First-principles data

DFT-HSE06 predicts that N on O's site in amorphous In-Ga oxide (In:Ga = 3:1) (at an O site originally bonded to Ga at 1.81 Å, Ga at 1.99 Å, In at 2.10 Å, Fermi level at the conduction band minimum, against ½N2 and ½O2) (remark: a learned potential made the glass; not checked against measurements, and a related check on crystals missed; a single hole may be bound too weakly; one site in one model) has a formation energy (charge 0) of 4.70 eV.

rev-vdW-DF2 gives CHCCC adsorbed on Mo(321) (remark: this method missed its lab check) a formation energy (against CH4(g) and H2(g)) of 3.55 eV.

HISS gives Cl_O in low-density a-InGaZnO<sub>4</sub> (5.24 g/cm³) (at an O site originally bonded to Ga at 1.82 Å, In at 2.15 Å, In at 2.19 Å, Fermi level at the conduction band minimum, against ½Cl2 and ½O2) (remark: a learned potential made the glass; not checked against measurements; one site in one model) a formation energy (charge +1) of 1.82 eV.

r²SCAN+rVV10//rev-vdW-DF2 gives CCHC(ads) on Ru(0001) (remark: the same calculation in rev-vdW-DF2 missed its lab check) a formation energy (against CH4(g) and H2(g)) of 3.60 eV.

r²SCAN+rVV10//rev-vdW-DF2 predicts that CF2C(O)CC(CF3)O adsorbed on Al-terminated θ-CuAl2(001) (remark: the same calculation in rev-vdW-DF2 missed its lab check) has a formation energy (against H2O(g), CH4(g), HF(g) and H2(g)) of 8.23 eV.

optB88-vdW//rev-vdW-DF2 predicts that CH<sub>3</sub>C(C)NH<sub>2</sub>(ads) on Co(0001) (remark: the same calculation in rev-vdW-DF2 missed its lab check) has a formation energy (against CH4(g), NH3(g) and H2(g)) of 2.57 eV.

rev-vdW-DF2 gives BN adsorbed on RhAl(110) exposing both Al and Rh atoms (remark: this method missed its lab check) a formation energy (against BH3(g), NH3(g) and H2(g)) of -0.61 eV.

RPBE//rev-vdW-DF2 gives SiH<sub>2</sub>SiH<sub>2</sub> adsorbed on CoSi<sub>2</sub>(110) exposing both Co and Si atoms (remark: the same calculation in rev-vdW-DF2 missed its lab check) a formation energy (against SiH4(g) and H2(g)) of -1.14 eV.

RPBE//rev-vdW-DF2 predicts that CCHCO(ads) on Rh(111) (remark: the same calculation in rev-vdW-DF2 missed its lab check) has a formation energy (against CH4(g), H2O(g) and H2(g)) of 5.05 eV.

optB88-vdW//rev-vdW-DF2 gives Ru(CH3C(CH2)CH3)Cl(CO)3 adsorbed on Al-terminated RuAl(100) (remark: the same calculation in rev-vdW-DF2 missed its lab check) a formation energy (against Ru(s), CH4(g), H2O(g), HCl(g) and H2(g)) of 5.29 eV.

DFT-r2SCAN predicts that interstitial O in amorphous In-Ga oxide (In:Ga = 1:5) (at a site where it rests at charge 0 as a peroxide ion, with O bonded to Ga at 1.85 Å, Ga at 2.34 Å, and O bonded to Ga at 1.96 Å, In at 2.18 Å, Fermi level at the conduction band minimum, against ½O2) (remark: a learned potential made the glass; not checked against measurements, and a related check on crystals missed; one site in one model) has a formation energy (charge 0) of 0.87 eV.

DFT-HSE06 gives oxygen interstitial defect in a-In-Zn-O, In/Zn = 5/1 (at a site where it rests at charge 0 as a peroxide ion, with O bonded to Zn at 1.95 Å, In at 2.36 Å, and O bonded to Zn at 2.12 Å, In at 2.15 Å, Fermi level at the conduction band minimum, against ½O2) (remark: a learned potential made the glass; not checked against measurements, and a related check on crystals missed; one site in one model) a formation energy (charge 0) of 0.46 eV and a formation energy (charge -2) of -0.14 eV.

DD-PBE0 gives O interstitial in 3:2:1 (In:Ga:Zn) amorphous In-Ga-Zn oxide (at a site where it rests at charge 0 as a peroxide ion, with O bonded to In at 2.11 Å, In at 2.34 Å, In at 2.56 Å, and O bonded to In at 2.17 Å, In at 2.26 Å, In at 2.31 Å, Fermi level at the conduction band minimum, against ½O2) (remark: a learned potential made the glass; not checked against measurements, and a related check on crystals missed; a single hole may be bound too weakly; one site in one model; includes a lasting rearrangement of the glass) a formation energy (charge -1) of 0.13 eV.

RPBE//rev-vdW-DF2 predicts that CH<sub>3</sub>C(CH<sub>3</sub>)CH<sub>3</sub> adsorbed at the Ru/Si-terminated (110) face of CsCl-type RuSi (remark: the same calculation in rev-vdW-DF2 missed its lab check) has a formation energy (against CH4(g) and H2(g)) of 3.63 eV.

RPBE//rev-vdW-DF2 predicts that Rh(acac) adsorbed on Si-terminated MnP-type RhSi(011) (axes b < a < c) (acac: acetylacetonate) (remark: the same calculation in rev-vdW-DF2 missed its lab check) has a formation energy (against Rh(s), CH4(g), H2O(g) and H2(g)) of 5.59 eV.

optB88-vdW//rev-vdW-DF2 gives CH<sub>3</sub>NH on the Sc/Si-terminated ScSi(010) surface (c < a < b setting) (remark: the same calculation in rev-vdW-DF2 missed its lab check) a formation energy (against CH4(g), NH3(g) and H2(g)) of -0.44 eV.